First-principles data

crystal, symmetry, theory, result
Ag2PbCdTe3S, Cm, r2SCAN+rVV10, ΔHf -0.19 eV atom⁻¹
CaIrIn4, Pmma, r2SCAN, modulus of elasticity in shear 40 GPa; elastic modulus (E) 101 GPa